Simulation summary

| Formula | Space group | Theory | Remark | Result |
|---|---|---|---|---|
| TaHfO4 | I41md | HSE06 hybrid DFT | doubtful: the run may have ended in a false, metastable or unconverged electronic or spin state | calculated band gap 0.00 eV |
| CuAg3 | P63/mmc | r2SCAN+rVV10 | - | DOS near EF (about ±0.2 eV) 0.291 states/eV per atom |